Calculated properties

With rSCAN, we obtain for Ag4KCsRb2Te4 in C2/m, monoclinic (remark: doubtful: it includes the strain energy of another functional's geometry) an energy of mixing from RbKAg2Te2 and RbCsAg2Te2 in the P-3m1 structure of 8.289 meV/atom.